Simulation summary

HSE06@PBE gives GeO$_{4}$Si (Pc) a calculated min. direct gap of 6.238 eV.